Simulation summary

SrZr₃O₄F₆ (#225) by DFT (r2SCAN) => F_vib including zero-point energy at 50 K 60 meV per atom, F_vib including zero-point energy at 100 K 59 meV per atom, F_vib including zero-point energy at 200 K 50 meV per atom, F_vib including zero-point energy at 298 K 33 meV per atom, F_vib including zero-point energy at 600 K -56 meV per atom, F_vib including zero-point energy at 1000 K -231 meV per atom
potassium titanium fluoride (K₂TiF₆) (#164) by DFT (r2SCAN) => F_vib including zero-point energy at 50 K 46 meV per atom, F_vib including zero-point energy at 100 K 43 meV per atom, F_vib including zero-point energy at 200 K 27 meV per atom, F_vib including zero-point energy at 298 K 2 meV per atom, F_vib including zero-point energy at 600 K -115 meV per atom, F_vib including zero-point energy at 1000 K -327 meV per atom
Ba5Ru2O9(O2) (C2/c) by DFT (r2SCAN) => F_vib including zero-point energy at 50 K 52 meV per atom, F_vib including zero-point energy at 100 K 48 meV per atom, F_vib including zero-point energy at 200 K 33 meV per atom, F_vib including zero-point energy at 298 K 10 meV per atom, F_vib including zero-point energy at 600 K -102 meV per atom, F_vib including zero-point energy at 1000 K -307 meV per atom
MgSb4Te7 (P-3m1) by r2SCAN+rVV10 => F_vib including zero-point energy at 50 K 17 meV per atom, F_vib including zero-point energy at 100 K 9 meV per atom, F_vib including zero-point energy at 200 K -22 meV per atom, F_vib including zero-point energy at 298 K -65 meV per atom, F_vib including zero-point energy at 600 K -240 meV per atom, F_vib including zero-point energy at 1000 K -533 meV per atom
MgGa₂SiAs₄ (#121) by DFT (r2SCAN) => F_vib including zero-point energy at 50 K 38 meV per atom, F_vib including zero-point energy at 100 K 34 meV per atom, F_vib including zero-point energy at 200 K 18 meV per atom, F_vib including zero-point energy at 298 K -9 meV per atom, F_vib including zero-point energy at 600 K -132 meV per atom, F_vib including zero-point energy at 1000 K -355 meV per atom
CaAsP (#5) by DFT (r2SCAN) => F_vib including zero-point energy at 50 K 35 meV per atom, F_vib including zero-point energy at 100 K 32 meV per atom, F_vib including zero-point energy at 200 K 16 meV per atom, F_vib including zero-point energy at 298 K -12 meV per atom, F_vib including zero-point energy at 600 K -137 meV per atom, F_vib including zero-point energy at 1000 K -362 meV per atom
Cu2CoCrO4 (P-3m1) by r2SCAN+U => F_vib including zero-point energy at 50 K 73 meV per atom, F_vib including zero-point energy at 100 K 72 meV per atom, F_vib including zero-point energy at 200 K 64 meV per atom, F_vib including zero-point energy at 298 K 49 meV per atom, F_vib including zero-point energy at 600 K -31 meV per atom, F_vib including zero-point energy at 1000 K -192 meV per atom
W₃MoSe₆S₂ (#156) by r2SCAN+rVV10 => F_vib including zero-point energy at 50 K 40 meV per atom, F_vib including zero-point energy at 100 K 37 meV per atom, F_vib including zero-point energy at 200 K 23 meV per atom, F_vib including zero-point energy at 298 K -1 meV per atom, F_vib including zero-point energy at 600 K -118 meV per atom, F_vib including zero-point energy at 1000 K -330 meV per atom
strontium rhodium boride (SrRh₂B₂) (#70) by DFT (r2SCAN) => F_vib including zero-point energy at 50 K 55 meV per atom, F_vib including zero-point energy at 100 K 53 meV per atom, F_vib including zero-point energy at 200 K 40 meV per atom, F_vib including zero-point energy at 298 K 20 meV per atom, F_vib including zero-point energy at 600 K -82 meV per atom, F_vib including zero-point energy at 1000 K -273 meV per atom
Ni2Zn3Si (Fd-3m) by DFT (r2SCAN) => F_vib including zero-point energy at 50 K 35 meV per atom, F_vib including zero-point energy at 100 K 32 meV per atom, F_vib including zero-point energy at 200 K 15 meV per atom, F_vib including zero-point energy at 298 K -13 meV per atom, F_vib including zero-point energy at 600 K -140 meV per atom, F_vib including zero-point energy at 1000 K -366 meV per atom
AgGa₂AsSe₂ (#119) by r2SCAN+rVV10 => F_vib including zero-point energy at 50 K 27 meV per atom, F_vib including zero-point energy at 100 K 21 meV per atom, F_vib including zero-point energy at 200 K -2 meV per atom, F_vib including zero-point energy at 298 K -36 meV per atom, F_vib including zero-point energy at 600 K -185 meV per atom, F_vib including zero-point energy at 1000 K -442 meV per atom
silver aluminum telluride (AgAl₅Te₈) (#111) by r2SCAN+rVV10 => F_vib including zero-point energy at 50 K 29 meV per atom, F_vib including zero-point energy at 100 K 23 meV per atom, F_vib including zero-point energy at 200 K -1 meV per atom, F_vib including zero-point energy at 298 K -36 meV per atom, F_vib including zero-point energy at 600 K -184 meV per atom, F_vib including zero-point energy at 1000 K -441 meV per atom
Ag₂SeO₃ (#14) by DFT (r2SCAN) => F_vib including zero-point energy at 50 K 46 meV per atom, F_vib including zero-point energy at 100 K 40 meV per atom, F_vib including zero-point energy at 200 K 19 meV per atom, F_vib including zero-point energy at 298 K -11 meV per atom, F_vib including zero-point energy at 600 K -144 meV per atom, F_vib including zero-point energy at 1000 K -377 meV per atom
ferroelectric Sn₂P₂S₆ by r2SCAN+rVV10 => F_vib including zero-point energy at 50 K 43 meV per atom, F_vib including zero-point energy at 100 K 39 meV per atom, F_vib including zero-point energy at 200 K 20 meV per atom, F_vib including zero-point energy at 298 K -8 meV per atom, F_vib including zero-point energy at 600 K -133 meV per atom, F_vib including zero-point energy at 1000 K -358 meV per atom
strontium gold silicide (SrAuSi₃) (#107) by DFT (r2SCAN) => F_vib including zero-point energy at 50 K 35 meV per atom, F_vib including zero-point energy at 100 K 31 meV per atom, F_vib including zero-point energy at 200 K 14 meV per atom, F_vib including zero-point energy at 298 K -14 meV per atom, F_vib including zero-point energy at 600 K -142 meV per atom, F_vib including zero-point energy at 1000 K -370 meV per atom
scandium nickel boride (Sc₃Ni₂₀B₆) (#225) by DFT (r2SCAN) => F_vib including zero-point energy at 50 K 50 meV per atom, F_vib including zero-point energy at 100 K 49 meV per atom, F_vib including zero-point energy at 200 K 38 meV per atom, F_vib including zero-point energy at 298 K 19 meV per atom, F_vib including zero-point energy at 600 K -81 meV per atom, F_vib including zero-point energy at 1000 K -271 meV per atom
ZnBeTe2 (Pmn21) by r2SCAN+rVV10 => F_vib including zero-point energy at 50 K 37 meV per atom, F_vib including zero-point energy at 100 K 32 meV per atom, F_vib including zero-point energy at 200 K 12 meV per atom, F_vib including zero-point energy at 298 K -17 meV per atom, F_vib including zero-point energy at 600 K -150 meV per atom, F_vib including zero-point energy at 1000 K -385 meV per atom
yttrium aluminum silicide (YAl₂Si₂) (#164) by DFT (r2SCAN) => F_vib including zero-point energy at 50 K 45 meV per atom, F_vib including zero-point energy at 100 K 43 meV per atom, F_vib including zero-point energy at 200 K 31 meV per atom, F_vib including zero-point energy at 298 K 9 meV per atom, F_vib including zero-point energy at 600 K -98 meV per atom, F_vib including zero-point energy at 1000 K -298 meV per atom
CsKNa₂Li₁₂Si₄O₁₆ (#87) by DFT (r2SCAN) => F_vib including zero-point energy at 50 K 78 meV per atom, F_vib including zero-point energy at 100 K 77 meV per atom, F_vib including zero-point energy at 200 K 69 meV per atom, F_vib including zero-point energy at 298 K 55 meV per atom, F_vib including zero-point energy at 600 K -23 meV per atom, F_vib including zero-point energy at 1000 K -179 meV per atom
Na2CdCl4 (Pbam) by DFT (r2SCAN) => F_vib including zero-point energy at 50 K 25 meV per atom, F_vib including zero-point energy at 100 K 20 meV per atom, F_vib including zero-point energy at 200 K -3 meV per atom, F_vib including zero-point energy at 298 K -37 meV per atom, F_vib including zero-point energy at 600 K -185 meV per atom, F_vib including zero-point energy at 1000 K -441 meV per atom
Ca₆Se₅S (#12) by r2SCAN+rVV10 => F_vib including zero-point energy at 50 K 30 meV per atom, F_vib including zero-point energy at 100 K 27 meV per atom, F_vib including zero-point energy at 200 K 8 meV per atom, F_vib including zero-point energy at 298 K -21 meV per atom, F_vib including zero-point energy at 600 K -154 meV per atom, F_vib including zero-point energy at 1000 K -391 meV per atom
Ho2Te4O11 (C2/c) by DFT (r2SCAN) => F_vib including zero-point energy at 50 K 61 meV per atom, F_vib including zero-point energy at 100 K 59 meV per atom, F_vib including zero-point energy at 200 K 47 meV per atom, F_vib including zero-point energy at 298 K 27 meV per atom, F_vib including zero-point energy at 600 K -71 meV per atom, F_vib including zero-point energy at 1000 K -257 meV per atom
niobium vanadium fluoride (NbVF₆) (#2) by r2SCAN+U => F_vib including zero-point energy at 50 K 51 meV per atom, F_vib including zero-point energy at 100 K 48 meV per atom, F_vib including zero-point energy at 200 K 35 meV per atom, F_vib including zero-point energy at 298 K 13 meV per atom, F_vib including zero-point energy at 600 K -93 meV per atom, F_vib including zero-point energy at 1000 K -291 meV per atom
K4OBr2 (I4/mmm) by r2SCAN+rVV10 => F_vib including zero-point energy at 50 K 21 meV per atom, F_vib including zero-point energy at 100 K 13 meV per atom, F_vib including zero-point energy at 200 K -16 meV per atom, F_vib including zero-point energy at 298 K -56 meV per atom, F_vib including zero-point energy at 600 K -225 meV per atom, F_vib including zero-point energy at 1000 K -507 meV per atom